DFT results

When bis(hexafluoroacetylacetonato)copper adsorbed on amorphous SiO₂ with a methylated surface, used as a model of SiOCH, having 2.8 Si-CH₃ and 1.4 OH per square nanometer (A = 2.90 nm² per cell) is calculated with transition-state theory on ωB97M-V//r2SCAN+rVV10 (remark: not checked against measurements; one patch of a glass that a learned potential made; the slab may have a lower form), the activation energy of non-dissociative desorption at 250 °C (Arrhenius) is 1.23 eV, the log10 of the rate coefficient for molecular desorption in s⁻¹ at 150 °C is 4.1, the log10 of the rate coefficient for molecular desorption in s⁻¹ at 250 °C is 7.0, the log10 of the rate coefficient for molecular desorption in s⁻¹ at 350 °C is 8.9 and the log10 of the rate coefficient for molecular desorption in s⁻¹ at 450 °C is 10.2.

We ran transition-state theory on optB88-vdW//r2SCAN+rVV10 on tetrakis(dimethylamido)hafnium adsorbed on a full inhibitor layer of CF3C2H4SH (bound by CF3C2H4SH + OH* → C3H4SF3* + H2O; 3.3 per nm²) on amorphous HfO2 with 6.7 OH per nm² (1.19 nm² cell) (remark: not checked against measurements; one patch of a glass that a learned potential made; with estimated vibrations) and found that its activation energy of non-dissociative desorption at 250 °C (Arrhenius) is 0.95 eV, its log10 of the rate coefficient for molecular desorption in s⁻¹ at 150 °C is 7.7, its log10 of the rate coefficient for molecular desorption in s⁻¹ at 250 °C is 9.9 and its log10 of the rate coefficient for molecular desorption in s⁻¹ at 350 °C is 11.4.

We ran transition-state theory on optB88-vdW//r2SCAN+rVV10 on HfCl4 adsorbed on a full inhibitor layer of 3-hexyne (bound by hexyne + H* → C6H11*; 3.1 per nm²), less one molecule per cell, on O-covered TiN(111) (1 ML O in the sites the next N layer would occupy), 1/3 of the O carrying H (A = 1.62 nm² per cell) (remark: not checked against measurements; with estimated vibrations) and found that its activation energy of non-dissociative desorption at 250 °C (Arrhenius) is 0.58 eV, its log10 of the rate coefficient for molecular desorption in s⁻¹ at 150 °C is 9.5, its log10 of the rate coefficient for molecular desorption in s⁻¹ at 250 °C is 10.9 and its log10 of the rate coefficient for molecular desorption in s⁻¹ at 350 °C is 11.8.

When MoCl5 adsorbed on a full inhibitor layer of benzenethiol (bound by PhSH → C6H5S* + ½ H2; 2.0 per nm²), less one molecule per cell, on pristine W(110) (A = 1.48 nm² per cell) is calculated with transition-state theory on r2SCAN+rVV10 (remark: not checked against measurements; with estimated vibrations), the activation energy of non-dissociative desorption at 400 °C (Arrhenius) is 6.90 eV, the log10 of the prefactor of molecular desorption in s⁻¹ at 400 °C is 18.7, the log10 of the rate coefficient for molecular desorption in s⁻¹ at 250 °C is -47.8, the log10 of the rate coefficient for molecular desorption in s⁻¹ at 400 °C is -33.0 and the log10 of the rate coefficient for molecular desorption in s⁻¹ at 550 °C is -23.6.